Computed values

We ran WC on a two-dimensional (2D) nanosheet of molybdenum(IV) selenide and found that its E_vac − E_CBM is 3.69 eV.
We ran PBE on the (11-20) surface of Al2PAs in R3m (9.9 Å film) and found that its E_vac − E_CBM is 4.58 eV.
When a two-dimensional (2D) nanosheet of t-barium tin tetrafluoride (N = 2 layers) is calculated with HSE06@PBE, the E_vac − E_CBM is 1.97 eV.
We ran HSE06@PBE on trigonal CaF6Sr2 (11-20) in P-3m1 (5.9-Å-thick slab) and found that its E_vac − E_CBM is 0.80 eV.
When a slab cut parallel to the (11-20) plane of MgSe2Zn (roughly 10 Å in thickness, outermost Se sites occupied by O) is calculated with PBEsol, the E_vac − E_CBM is 3.70 eV.
We ran PBE on tetragonal BNbO4 (110) in I4_1/amd (4.4-Å-thick slab) and found that its E_vac − E_CBM is 5.21 eV.
We ran PBE on a slab cut parallel to the (10-10) plane of gallium mononitride (roughly 11 Å in thickness, outermost Ga sites occupied by Sc) and found that its E_vac − E_CBM is 2.23 eV.
We ran HSEsol on monoclinic Sb2SeTe2 (010) in Cm (8.4-Å-thick slab) and found that its E_vac − E_CBM is 3.99 eV.
We ran PBE+D3 on tetragonal Ga2In3P5 (100) in I-4m2 (4.1-Å-thick slab) and found that its E_vac − E_CBM is 4.06 eV.
We ran PBE+D3 on trigonal CdHgSeTe (11-20) in P3m1 (11.4-Å-thick slab) and found that its E_vac − E_CBM is 4.38 eV.
We ran PBE0@PBE on a two-dimensional (2D) nanosheet of AlGaSeTe (remark: doubtful) and found that its E_vac − E_CBM is 3.10 eV.
We ran HSEsol on monoclinic GeSiSn (010) in Cm (8.4 Å slab, dangling bonds saturated with H) and found that its E_vac − E_CBM is 3.29 eV.